Simulation summary

With r2SCAN, we obtain for rhombohedral LiCa3YMg3SeS7 (space group R3m) a hydrogenic donor ionization energy E_D of 41.5 meV and an effective donor Bohr radius a_D of 11.8 Å.